Q: What does HSE06 (relaxed in HSE06) give for the N_O defect in melt-quenched amorphous InGaZnO4 (quench rate: 270 K/ps) (at an O site originally bonded to Ga at 1.83 Å, Zn at 2.02 Å, In at 2.14 Å, In at 2.21 Å) (remark: a learned potential made the glass; not checked against measurements, and a related check on crystals missed; one site in one model)?
A: The O vacancy filling energy relative to ½N2 (q = 0 empty, q = -1 filled, E_F at the CBM, negative if exothermic) is -0.18 eV and the O vacancy filling energy relative to ½N2 (q = +2 empty, q = -1 filled, E_F at the CBM, negative if exothermic) is -0.61 eV.